First-principles data

Q: What does transition-state theory on rev-vdW-DF2//r2SCAN+rVV10 give for the reaction [C6H6N]* + Hf(NMe2)4 → NMe2* + [C6H6N]Hf(NMe2)3 (Hf(NMe2)4 = tetrakis(dimethylamido)hafnium) at a full inhibitor layer of aniline (bound by aniline + OH* → C6H6N* + H2O; 4.6 per nm²) on HfO2(-111) (monoclinic, hydroxylated, terminal OH 2.3/nm², bridging OH 2.3/nm²) (1.31 nm² cell, gas at 10 Pa) (remark: not checked against measurements; from a constrained structure, not a true saddle; with estimated vibrations)?
A: The Arrhenius activation energy of the surface reaction starting from the adsorbed state at 250 °C is 7.93 eV, the log k (base 10, k in s⁻¹) for the surface reaction from the adsorbed state at 250 °C is -69.9 and the lg of the reactive collision probability at the surface at 250 °C is -84.8.

Q: What does transition-state theory on optB88-vdW//r2SCAN+rVV10 give for the reaction Mo(cht)(CO)3 → Mo(cht)(CO)2* + CO* (Mo(cht)(CO)3 = tricarbonyl(cycloheptatriene)molybdenum) at a full inhibitor layer of butanal (bound by butanal → C4H7O* + ½ H2; 4.0 per nm²), less one molecule per cell, on clean W(110) (1.48 nm² cell, gas at 10 Pa) (remark: not checked against measurements; a higher saddle may lie on the way; from a constrained structure, not a true saddle; the inhibitors move aside, over an unknown barrier; with estimated vibrations)?
A: The Arrhenius activation energy of the surface reaction starting from the adsorbed state at 250 °C is 0.66 eV, the log k (base 10, k in s⁻¹) for the surface reaction from the adsorbed state at 250 °C is 7.1 and the log10(r_fwd / s⁻¹) per site at 250 °C, reverse reaction neglected is 4.1.

Task: estimate the transition-state theory on optB88-vdW//r2SCAN+rVV10 result for the reaction Hf(MeCp)2Me2 → C14H19Hf* + H* (by C-H scission; Hf(MeCp)2Me2 = dimethylbis(methylcyclopentadienyl)hafnium) at a full inhibitor layer of butanethiol (bound by BuSH → C4H9S* + ½ H2; 5.7 per nm²), less one molecule per cell, on bare Ru(0001) (1.57 nm² cell, gas at 10 Pa) (remark: not checked against measurements; with estimated vibrations).
Answer: Arrhenius activation energy of the surface reaction starting from the adsorbed state at 250 °C 1.75 eV, log k (base 10, k in s⁻¹) for the surface reaction from the adsorbed state at 250 °C -5.6, log k_b (base 10, backward reaction, s⁻¹) at 250 °C 6.6 and lg of the reactive collision probability at the surface at 250 °C -16.0

Q: What does transition-state theory on r2SCAN+rVV10 give for the reaction HfCp(NMe2)3 → C11H22HfN3* + H* (by C-H scission; HfCp(NMe2)3 = (cyclopentadienyl)tris(dimethylamido)hafnium) at a full inhibitor layer of (dimethylamino)dimethyl(octyl)silane (bound by SiMe2(nOct)(NMe2) → SiC12H28N* + ½ H2; 1.3 per nm²), less one molecule per cell, on bare Cu(111) (1.48 nm² cell, gas at 10 Pa) (remark: not checked against measurements; with estimated vibrations)?
A: The Arrhenius activation energy of the surface reaction starting from the adsorbed state at 250 °C is 0.54 eV, the log10 of the attempt frequency for reaction from the adsorbed state in s⁻¹ at 250 °C is 12.7, the log k (base 10, k in s⁻¹) for the surface reaction from the adsorbed state at 250 °C is 7.6, the log k_b (base 10, backward reaction, s⁻¹) at 250 °C is 9.9 and the lg of the reactive collision probability at the surface at 250 °C is 0.0.

Task: estimate the transition-state theory on r2SCAN+rVV10 result for the reaction [C4H11O3Si]* + Mo(CO)6 → [C4H11O3Si]Mo(CO)5* + CO at a full inhibitor layer of butyltrihydroxysilane (bound by Si(nBu)(OH)3 → SiC4H11O3* + ½ H2; 5.6 per nm²) on clean TiN (100) facet (1.78 nm² cell, gas at 10 Pa) (remark: not checked against measurements; from a constrained structure, not a true saddle; with estimated vibrations).
Answer: Arrhenius activation energy of the surface reaction starting from the adsorbed state at 250 °C 6.38 eV, log10 of the attempt frequency for reaction from the adsorbed state in s⁻¹ at 250 °C 10.6, log k (base 10, k in s⁻¹) for the surface reaction from the adsorbed state at 250 °C -50.8 and lg of the reactive collision probability at the surface at 250 °C -65.3

Task: estimate the transition-state theory on rev-vdW-DF2//r2SCAN+rVV10 result for the reaction [C6H12BO2]* + MoO2Cl2 → Cl* + [C6H12BO2]MoO2Cl* at a full inhibitor layer of pinacolborane (bound by HBpin → BC6H12O2* + ½ H2; 2.6 per nm²) on clean Mo(110) (1.54 nm² cell, gas at 10 Pa) (remark: not checked against measurements; from a constrained structure, not a true saddle; its electronic state is in doubt; the adsorbed precursor is ionized, so this holds only at about one per cell; the top may be a constrained point on the way into the layer; with estimated vibrations).
Answer: Arrhenius activation energy of the surface reaction starting from the adsorbed state at 400 °C 1.44 eV and log k (base 10, k in s⁻¹) for the surface reaction from the adsorbed state at 400 °C 1.4

Q: What does transition-state theory on ωB97M-V//r2SCAN+rVV10 give for the reaction [C8H17O3P]H* + HfCl4 → [C8H17O3P]HfCl3* + HCl at a full inhibitor layer of octylphosphonic acid (bound by OctPO3H2 + NH2* → PC8H18O3* + NH3; 4.3 per nm²), less one molecule per cell, on amorphous Si3N4 with surface densities of 4.3 NH2 and 4.3 NH per nm² (1.16 nm² cell, gas at 10 Pa) (remark: not checked against measurements; from a constrained structure, not a true saddle; its edge-sharing tetrahedra may be unusually reactive; one patch of a glass that a learned potential made; the reference layer relaxed to a lower form; the slab has a lower form; the top may be a constrained point on the way into the layer; with estimated vibrations)?
A: The Arrhenius activation energy of the surface reaction starting from the adsorbed state at 250 °C is 0.18 eV, the log k (base 10, k in s⁻¹) for the surface reaction from the adsorbed state at 250 °C is 10.3 and the lg of the reactive collision probability at the surface at 250 °C is -3.2.

Q: What does transition-state theory on optB88-vdW//r2SCAN+rVV10 give for the reaction [C2H5O]* + MoO2Cl2 → Cl* + [C2H5O]MoO2Cl at a full inhibitor layer of ethanol (bound by EtOH → C2H5O* + H*; 5.1 per nm²) on bare C54-TiSi2(001) (1.57 nm² cell, gas at 10 Pa) (remark: not checked against measurements; from a constrained structure, not a true saddle; the slab has a lower form; the top may be a constrained point on the way into the layer; with estimated vibrations)?
A: The Arrhenius activation energy of the surface reaction starting from the adsorbed state at 400 °C is 0.56 eV, the log k (base 10, k in s⁻¹) for the surface reaction from the adsorbed state at 400 °C is 6.2 and the lg of the reactive collision probability at the surface at 400 °C is -6.2.